Calculated properties

Task: estimate the LDA result for intermetallic PtLi8 (space group I4/mmm).
Answer: density of states within about 0.2 eV of the Fermi level 0.408 states/eV per atom

Task: estimate the PBEsol result for intermetallic Sc4PdCo3 (space group R-3m).
Answer: density of states within about 0.2 eV of the Fermi level 0.658 states/eV per atom

Q: What does OFR2 give for tantalum disilicide (space group C2/m) (-2% uniaxial strain parallel to [001])?
A: The density of states within about 0.2 eV of the Fermi level is 0.558 states/eV per atom.

Q: What does MS-B86bl give for titanium vanadium platinum telluride (TiVPtTe6) (space group Cm)?
A: The density of states within about 0.2 eV of the Fermi level is 0.316 states/eV per atom, the spin polarisation near the Fermi level is 15.85 % and the largest spin moment on one atom is 1.792 μB.

Q: What does r²SCAN give for Ti2SiGe3 (space group C2)?
A: The density of states within about 0.2 eV of the Fermi level is 0.335 states/eV per atom.

Q: What does PBEsol give for intermetallic V7Co (space group I4/mmm)?
A: The density of states within about 0.2 eV of the Fermi level is 0.880 states/eV per atom, the shear modulus (Hill average) is 70.27 GPa, the Young's modulus (Hill average) is 189.8 GPa, the elastic constant C11 is 296.4 GPa, the elastic constant C12 is 191.5 GPa and the elastic constant C13 is 146.0 GPa.

Task: estimate the SCAN+rVV10 result for platinum indium antimonide (Pt6InSb) (space group P4/mmm) (lattice fixed to that of Ni6InSb).
Answer: density of states within about 0.2 eV of the Fermi level 0.265 states/eV per atom

Task: estimate the WC result for intermetallic Zr2TiBi (space group Cmcm) (-2.25% uniaxial strain parallel to [001]).
Answer: density of states within about 0.2 eV of the Fermi level 1.099 states/eV per atom

Task: estimate the HSE06 result for intermetallic Nb2NiPt (space group Pmm2) (at 2 GPa).
Answer: density of states within about 0.2 eV of the Fermi level 0.724 states/eV per atom and mean Fermi velocity 4.079 10⁵ m/s

Task: estimate the PBEsol result for MoSi2-type Cr2Al (at 6 GPa).
Answer: density of states within about 0.2 eV of the Fermi level 0.842 states/eV per atom and mean Fermi velocity 2.766 10⁵ m/s

Task: estimate the HSE06 result for Ge3Si3C2 (space group Pm) (biaxially strained by +1% in the (001) plane).
Answer: density of states within about 0.2 eV of the Fermi level 0.067 states/eV per atom

Task: estimate the HISS result for intermetallic Co2NiPtAl4 (space group Pmm2).
Answer: density of states within about 0.2 eV of the Fermi level 0.199 states/eV per atom, spin polarisation near the Fermi level 2.65 % and largest spin moment on one atom 1.429 μB

Task: estimate the AM05 result for cadmium zinc telluride (Cd2ZnTe3) (space group Immm).
Answer: density of states within about 0.2 eV of the Fermi level 0.511 states/eV per atom

Q: What does BLYP give for intermetallic LaPtGa3 (space group I4mm)?
A: The density of states within about 0.2 eV of the Fermi level is 0.464 states/eV per atom.

Q: What does PBEsol give for iron cobalt germanide (FeCo2Ge) (space group P4/mmm)?
A: The density of states within about 0.2 eV of the Fermi level is 0.823 states/eV per atom, the mean Fermi velocity is 2.507 10⁵ m/s, the spin polarisation near the Fermi level is -56.72 %, the shear modulus (Hill average) is 75.64 GPa, the Young's modulus (Hill average) is 202.5 GPa and the elastic constant C11 is 326.6 GPa.

Task: estimate the MS2 result for A15 Nb3Ge (space group Pm-3n) (-0.5% biaxial strain in the (111) plane) (remark: doubtful: the cells may differ in a second way, such as a distortion that only some of them made, so their differences needn't come from the stated change).
Answer: density of states within about 0.2 eV of the Fermi level 1.326 states/eV per atom

Q: What does HSE06 give for intermetallic Hf3Zr3PtPd (space group R3)?
A: The density of states within about 0.2 eV of the Fermi level is 0.782 states/eV per atom.

Q: What does HISS+SOC give for intermetallic Pt2AgAuGa4 (space group Pm) (biaxially strained by +2% in the (010) plane)?
A: The density of states within about 0.2 eV of the Fermi level is 0.190 states/eV per atom.

Q: What does HSE06 give for intermetallic Y2Ni3 (space group Cmce) (lattice fixed to that of Sc2Ni3)?
A: The density of states within about 0.2 eV of the Fermi level is 0.346 states/eV per atom, the shear modulus (Hill average) is 44.41 GPa, the Young's modulus (Hill average) is 122.9 GPa, the Poisson's ratio (Hill average) is 0.384, the longitudinal speed of sound in a polycrystal is 5.487 km/s and the transverse speed of sound in a polycrystal is 2.379 km/s.

Q: What does PBEsol give for intermetallic Pt2NiRu3 (space group R3m)?
A: The density of states within about 0.2 eV of the Fermi level is 1.196 states/eV per atom.

Q: What does SG4 give for intermetallic AuCu (space group Pm-3m) (biaxially strained by +2.4% in the (001) plane)?
A: The density of states within about 0.2 eV of the Fermi level is 0.307 states/eV per atom, the mean Fermi velocity is 10.48 10⁵ m/s and the mean in-plane stress, positive in tension is 0.067 GPa.

Q: What does WC give for W (space group Fd-3m) (+0.75% biaxial strain in the (001) plane)?
A: The density of states within about 0.2 eV of the Fermi level is 1.384 states/eV per atom.

Task: estimate the r²SCAN result for TiTa4W5 (space group P4/mmm).
Answer: density of states within about 0.2 eV of the Fermi level 0.901 states/eV per atom

Q: What does r²SCAN give for A15 Cr3Rh (space group Pm-3n) (-0.5% biaxial strain in the (001) plane)?
A: The density of states within about 0.2 eV of the Fermi level is 1.474 states/eV per atom, the energy relative to the unstrained cell is 1.002 meV/atom and the mean in-plane stress, positive in tension is -2.720 GPa.